Formula; Space group; System; Functional; Remark; Result
tetragonal Pt2CuAl4; P4/mmm, tetragonal; -; r²SCAN; -; volume per atom 15.2 A^3/atom
LiBrF4; I-4; -; r²SCAN; -; ΔE_f -1.69 eV per atom
Sn3PbS3Se; Cm; -; PET-OMat-S (machine-learned potential); doubtful: the cell and its end members may not have kept one structure; mixing energy relative to Pb4S3Se and Sn4S3Se in the C2/m structure 0.673 meV per atom
orthorhombic InGaBP3; Imm2, orthorhombic; on the lattice of InGaBAs3; HSEsol; -; calculated minimum direct band gap 1.091 eV